DFT results

iridium (Fm-3m), F_Ir–O_Ir defect pair, with both F and O off-center,, supercell of 108 sites, F and O 2.56 Å apart on sites 2.72 Å apart, no host atom adjacent to both, 2 Ir around F, 3 Ir around O by r²SCAN => d_min(O-Ir) 2.00 Å, distance of the oxygen atom from its nominal lattice position 1.12 Å